First-principles data

clean Co(0001) single-crystal surface, ordered monolayer of the thiol C11H22S (R-SH → RS* + ½ H2, R = undec-10-enyl), grafting density 5.44 molecules/nm², 2 per simulation cell by r2SCAN+rVV10 on rev-vdW-DF2 geometries (remark: not checked against measurements; uncertain by about 0.2 μB) => spin moment change Δms of the FM slab on coating 0.0 μB per molecule
one CH4 molecule on a suspended 1H-MoS2 monolayer with a nanopore of one ring, three Mo and three S columns missing by HSE06-D3(BJ) on r2SCAN+rVV10 geometries (remark: r2SCAN+rVV10 missed its lab check on the few such cases measured; the empty sheet may be in a higher spin state; one such state, which may not be the lowest) => E(chemisorbed) − E(free gas) -0.85 eV
TaN (space group P-62m, no. 189), Si diffusing by the vacancy mechanism, replacing tantalum, with a tantalum-site vacancy as its partner by r2SCAN (remark: not checked against measurements; may not be converged with the cell's size) => vacancy–solute binding energy, positive for attraction -0.02 eV
post-reactive complex in the gas-phase abstraction reaction of ZrF4 with SiCl3 to give ZrF3 and SiCl3F, spin doublet by ωB97M-V//ωB97X-D3(BJ) (remark: not checked against measurements) => enthalpy relative to the separated reactants at 298 K -22.5 kJ mol⁻¹
complexation reaction [Ce(H2O)8]³⁺ + C4H4O5²⁻ = [Ce(C4H4O5)(H2O)6]⁺ + 2 H2O in water, ligand, in any protonation state: L-malate by LC-ωPBE-D3(BJ)/SMD//B3LYP-D4 with no outer waters (remark: the same calculation in ωB97M-V/SMD missed its lab check; the method's mean absolute error on like measurements is 10.4 log units) => lg K for complex formation at 25 °C 13.7
HfSiO4 (space group I41/amd), La on Hf's site next to interstitial H, charge 0, C1 symmetry, atom: the defect's H, with 1 O as neighbours by r2SCAN => Einstein frequency along the stiffest axis (all other atoms fixed) 3131 cm-1, Einstein wavenumber along the intermediate principal axis (all other atoms fixed) 1211 cm-1, Einstein wavenumber along the softest principal axis (all other atoms fixed) 727 cm-1
non-crystalline Ga-Zn oxide of metal composition Ga:Zn = 1:1, O atom (bonded to 2 Ga and 1 Zn; 2.64 Å from the defect) at interstitial H (charge +1; as a hydroxyl; nearest metals Zn at 2.4 Å, Ga at 2.4 Å, Zn at 2.4 Å, Ga at 2.6 Å and Zn at 3.0 Å) by LAK on r2SCAN geometries (remark: such values missed their lab check; a learned potential made the glass) => electric quadrupole coupling constant C_Q of the O-17 nucleus 4.72 MHz
ZrHfO4 (space group Pc, no. 7), Si–N defect pair (Si_Hf–N_O), polar orthorhombic phase, Hf and Zr in alternate (001) planes, charge 0, spin 1/2, on the O site with 2 Hf and 1 Zr at a mean 2.11 Å, about C1 symmetry, nucleus: O with 2 Zr at 2.01 to 2.15 Å and 1 Hf at 2.17 Å, 2.91 Å from the atom with the most spin by HSE06 (remark: this charge is never the stable one) => isotropic part of the ¹⁷O hyperfine tensor -6.02 MHz, axial component of the ¹⁷O hyperfine tensor, (A∥ − A_iso)/2 -2.75 MHz, local spin population from Voronoi analysis 0.015 electrons, s contribution to the site's PAW-sphere spin magnetisation 0.001 electrons, p contribution to the site's PAW-sphere spin magnetisation 0.013 electrons